At the DFT (PBE) level, Sn3SiGe (Pm) (remark: doubtful: it includes the strain energy of another functional's geometry) shows a ΔH_mix relative to Sn3Ge2 (Cm) and Sn3Si2 (Cm) of 1.881 meV atom⁻¹.
According to DFT (PBEsol), Sn12Si7Ge (Pm) has a ΔH_mix relative to Sn3Ge2 (Cm) and Sn3Si2 (Cm) of 2.837 meV atom⁻¹.